Calculations on V_Al on Al-terminated C2/m Al$_8$Mo$_3$(001) (ideally cut slab, termination of lowest surface energy, bulk cell with β = 101°) with GGA-PBEsol (remark: not checked against measurements; uses lower magnetic states in which it wasn't relaxed) yield an effective formation energy (against the bulk, stoichiometric crystal at 300 °C) of 0.43 eV.
Calculations on the Cu vacancy on Al-terminated θ-CuAl2(211) (most stable bulk-truncated termination) with r²SCAN (remark: not checked against measurements; its lowest form is Al vacancy plus Al on Cu's site; this ideal face wouldn't be stable in equilibrium) yield an effective formation energy (against the bulk, stoichiometric crystal at 300 °C) of 0.49 eV.
With GGA-PBEsol, we obtain for the Pd adatom on Pd/Si-terminated Fe2P-type Pd2Si(0001) (ideal cut, lowest-energy termination) (remark: not checked against measurements; the crystal distorts easily, so it may depend on the cell) an effective formation energy (against the bulk, stoichiometric crystal at 300 °C) of 0.67 eV.
Calculations on a silicon interstitial in cobalt silicide CoSi$_2$ [Fm$\bar{3}$m, no. 225] with RPBE (remark: not checked against measurements; its lowest form is Si on Co's site plus Co interstitial) yield an effective formation energy (stoichiometric crystal at 300 °C) of 1.27 eV and a binding energy (positive if they attract) (Si on Co's site and Co interstitial) of -0.12 eV.
Calculations on V_Ti-V_Si divacancy in titanium silicide Ti$_5$Si$_3$ [P6$_3$/mcm, no. 193] with r²SCAN (remark: this method missed its lab check on diffusion in compounds; uses lower magnetic states in which it wasn't relaxed) yield an effective formation energy (stoichiometric crystal at 300 °C) of 4.34 eV.
With r²SCAN, we obtain for a cobalt interstitial in cobalt silicide CoSi [P2$_1$3, no. 198] (remark: not checked against measurements) an effective formation energy (stoichiometric crystal at 300 °C) of 4.47 eV.
Calculations on the Zr atom adsorbed on the Al/Zr-terminated (111) surface of L1_2 Zr$_3$Al (ideal, unreconstructed surface) with RPBE (remark: not checked against measurements; may include the magnetism of the slab's underside; uses lower magnetic states in which it wasn't relaxed) yield an effective formation energy (against the bulk, stoichiometric crystal at 300 °C) of 1.00 eV.
With GGA-PBEsol, we obtain for atomic aluminum adsorbed on the Al-terminated (112) surface of Al$_4$Ca in the I4/mmm structure (most stable bulk-truncated termination) (remark: not checked against measurements) an effective formation energy (against the bulk, stoichiometric crystal at 300 °C) of 0.46 eV.
With r²SCAN, we obtain for an aluminum interstitial in NiAl intermetallic [Pm$\bar{3}$m, no. 221] (remark: not checked against measurements; its lowest form is Al on Ni's site plus Ni interstitial) an effective formation energy (stoichiometric crystal at 300 °C) of 5.63 eV and a binding energy (positive if they attract) (Al on Ni's site and Ni interstitial) of 0.60 eV.
With r²SCAN, we obtain for a ruthenium interstitial in RuAl intermetallic [Pm$\bar{3}$m, no. 221] (remark: not checked against measurements; uses lower magnetic states in which it wasn't relaxed) an effective formation energy (stoichiometric crystal at 300 °C) of 5.21 eV.
Calculations on the Cu vacancy on Al-terminated D513 Cu2Al3(0001) (ideal, unreconstructed surface) with GGA-PBEsol (remark: not checked against measurements; its lowest form is Al vacancy plus Al on Cu's site; another, rearranged cut of this plane is lower; this ideal face wouldn't be stable in equilibrium) yield an effective formation energy (against the bulk, stoichiometric crystal at 300 °C) of 1.08 eV.
Calculations on V_Hf-V_Si divacancy in hafnium silicide HfSi [Pnma, no. 62] with RPBE (remark: the same calculation in r2SCAN missed its lab check on diffusion in compounds) yield an effective formation energy (stoichiometric crystal at 300 °C) of 3.44 eV.
Calculations on Al_Li-V_Li pair in Al$_3$Li intermetallic [Pm$\bar{3}$m, no. 221] with GGA-PBEsol (remark: the same calculation in r2SCAN missed its lab check on diffusion in compounds) yield an effective formation energy (stoichiometric crystal at 300 °C) of 0.90 eV.
Calculations on Al vacancy in ZrAl [Cmcm] with r²SCAN (remark: this method missed its lab check on diffusion in compounds; uses lower magnetic states in which it wasn't relaxed) yield an effective formation energy (stoichiometric crystal at 300 °C) of 2.17 eV.
Calculations on Al on Pd's site paired with one Pd vacancy in Pd2Al3 [P-3m1] with r²SCAN (remark: this method missed its lab check on diffusion in compounds) yield an effective formation energy (stoichiometric crystal at 300 °C) of 1.45 eV.
With GGA-PBEsol, we obtain for Nb_Al-V_Al pair in Al$_3$Nb intermetallic [I4/mmm, no. 139] (D0_22 structure) (remark: the same calculation in r2SCAN missed its lab check on diffusion in compounds) an effective formation energy (stoichiometric crystal at 300 °C) of 3.37 eV.